Task: estimate the G0W0 from r2SCAN result for monoclinic TlCd₃Li₆ (P2₁/m).
Answer: τ_e at 2 eV (G₀W₀) 6.4 fs, mean free path for inelastic scattering of 2 eV electrons at the G0W0 level 5.0 nm, mean free path for inelastic scattering of 5 eV electrons at the G0W0 level 1.3 nm, τ_h at 2 eV (G₀W₀) 3.8 fs and G0W0 hole inelastic mean free path at 2 eV 2.0 nm

Q: What does G0W0 from r2SCAN give for cubic MoW₃ (Fm3̄m)?
A: The τ_e at 2 eV (G₀W₀) is 14.8 fs, the mean free path for inelastic scattering of 2 eV electrons at the G0W0 level is 8.7 nm, the mean free path for inelastic scattering of 5 eV electrons at the G0W0 level is 1.9 nm, the τ_h at 2 eV (G₀W₀) is 17.2 fs and the G0W0 hole inelastic mean free path at 2 eV is 9.4 nm.

Q: What does G0W0 from r2SCAN give for ScCoGa3 (Pnma) (start: r²SCAN)?
A: The τ_e at 2 eV (G₀W₀) is 5.9 fs, the mean free path for inelastic scattering of 2 eV electrons at the G0W0 level is 1.01 nm, the τ_h at 2 eV (G₀W₀) is 3.4 fs, the G0W0 hole inelastic mean free path at 2 eV is 0.4 nm and the mean free path for inelastic scattering of 5 eV electrons at the G0W0 level is 0.6 nm.

Task: estimate the G0W0 from r2SCAN result for RbIrSi (P4/nmm).
Answer: τ_e at 2 eV (G₀W₀) 6.5 fs, mean free path for inelastic scattering of 2 eV electrons at the G0W0 level 2.9 nm, mean free path for inelastic scattering of 5 eV electrons at the G0W0 level 0.6 nm, τ_h at 2 eV (G₀W₀) 8.9 fs and G0W0 hole inelastic mean free path at 2 eV 2.86 nm

Task: estimate the G0W0 from r2SCAN result for Sc2OsZn (Fm-3m).
Answer: τ_e at 2 eV (G₀W₀) 9.6 fs, mean free path for inelastic scattering of 2 eV electrons at the G0W0 level 2.5 nm, mean free path for inelastic scattering of 5 eV electrons at the G0W0 level 0.5 nm, τ_h at 2 eV (G₀W₀) 7.4 fs and G0W0 hole inelastic mean free path at 2 eV 1.4 nm

Q: What does G0W0 from r2SCAN give for AlNb₂C MAX phase?
A: The τ_e at 2 eV (G₀W₀) is 8.3 fs, the mean free path for inelastic scattering of 2 eV electrons at the G0W0 level is 3.12 nm, the mean free path for inelastic scattering of 5 eV electrons at the G0W0 level is 0.8 nm, the τ_h at 2 eV (G₀W₀) is 9.0 fs and the G0W0 hole inelastic mean free path at 2 eV is 2.7 nm.

Task: estimate the G0W0 from r2SCAN result for tetragonal Al₈Ag₄Ca (I4/mmm).
Answer: τ_e at 2 eV (G₀W₀) 13.2 fs, mean free path for inelastic scattering of 2 eV electrons at the G0W0 level 9.3 nm, mean free path for inelastic scattering of 5 eV electrons at the G0W0 level 1.3 nm, τ_h at 2 eV (G₀W₀) 14.5 fs and G0W0 hole inelastic mean free path at 2 eV 9.2 nm

Q: What does G0W0 from r2SCAN give for cubic TaTi₃C₄ (Pm3̄m)?
A: The τ_e at 2 eV (G₀W₀) is 10.3 fs, the mean free path for inelastic scattering of 2 eV electrons at the G0W0 level is 4.5 nm, the mean free path for inelastic scattering of 5 eV electrons at the G0W0 level is 1.5 nm, the τ_h at 2 eV (G₀W₀) is 15.5 fs and the G0W0 hole inelastic mean free path at 2 eV is 10.9 nm.

Q: What does G0W0 from r2SCAN give for orthorhombic Mo₃Ti (Immm)?
A: The τ_e at 2 eV (G₀W₀) is 12.2 fs, the mean free path for inelastic scattering of 2 eV electrons at the G0W0 level is 5.8 nm, the mean free path for inelastic scattering of 5 eV electrons at the G0W0 level is 1.1 nm, the τ_h at 2 eV (G₀W₀) is 6.5 fs and the G0W0 hole inelastic mean free path at 2 eV is 1.8 nm.

Q: What does G0W0 from r2SCAN give for hexagonal Sn₂Mo (P6₂22)?
A: The τ_e at 2 eV (G₀W₀) is 8.3 fs, the mean free path for inelastic scattering of 2 eV electrons at the G0W0 level is 1.77 nm, the mean free path for inelastic scattering of 5 eV electrons at the G0W0 level is 0.8 nm, the τ_h at 2 eV (G₀W₀) is 6.5 fs and the G0W0 hole inelastic mean free path at 2 eV is 1.4 nm.

Task: estimate the G0W0 from r2SCAN result for Na3Sr3Cd (Imm2).
Answer: τ_e at 2 eV (G₀W₀) 2.69 fs, mean free path for inelastic scattering of 2 eV electrons at the G0W0 level 1.0 nm, mean free path for inelastic scattering of 5 eV electrons at the G0W0 level 0.2 nm, τ_h at 2 eV (G₀W₀) 1.8 fs and G0W0 hole inelastic mean free path at 2 eV 0.8 nm

Q: What does G0W0 from r2SCAN give for Cu3SbSe4 (I-42m)?
A: The τ_e at 2 eV (G₀W₀) is 6.8 fs, the mean free path for inelastic scattering of 2 eV electrons at the G0W0 level is 1.83 nm, the mean free path for inelastic scattering of 5 eV electrons at the G0W0 level is 1.2 nm, the τ_h at 2 eV (G₀W₀) is 2.6 fs and the G0W0 hole inelastic mean free path at 2 eV is 0.2 nm.

Task: estimate the G0W0 from r2SCAN result for B1 titanium monoxide (start: r²SCAN).
Answer: τ_e at 2 eV (G₀W₀) 2.5 fs, mean free path for inelastic scattering of 2 eV electrons at the G0W0 level 0.8 nm, τ_h at 2 eV (G₀W₀) 2.8 fs, G0W0 hole inelastic mean free path at 2 eV 2.1 nm and mean free path for inelastic scattering of 5 eV electrons at the G0W0 level 0.5 nm

Q: What does G0W0 from r2SCAN give for SrZnGe (P-6m2)?
A: The τ_e at 2 eV (G₀W₀) is 4.3 fs, the mean free path for inelastic scattering of 2 eV electrons at the G0W0 level is 2.72 nm, the mean free path for inelastic scattering of 5 eV electrons at the G0W0 level is 1.3 nm, the τ_h at 2 eV (G₀W₀) is 2.8 fs and the G0W0 hole inelastic mean free path at 2 eV is 2.0 nm.

Q: What does G0W0 from r2SCAN give for MoCr3 (Cmcm)?
A: The τ_e at 2 eV (G₀W₀) is 11.9 fs, the mean free path for inelastic scattering of 2 eV electrons at the G0W0 level is 2.8 nm, the mean free path for inelastic scattering of 5 eV electrons at the G0W0 level is 1.0 nm, the τ_h at 2 eV (G₀W₀) is 14.2 fs and the G0W0 hole inelastic mean free path at 2 eV is 3.4 nm.

Q: What does G0W0 from r2SCAN give for NbMo4 (C2/m)?
A: The τ_e at 2 eV (G₀W₀) is 14.6 fs, the mean free path for inelastic scattering of 2 eV electrons at the G0W0 level is 6.0 nm, the mean free path for inelastic scattering of 5 eV electrons at the G0W0 level is 1.3 nm, the τ_h at 2 eV (G₀W₀) is 10.9 fs and the G0W0 hole inelastic mean free path at 2 eV is 4.6 nm.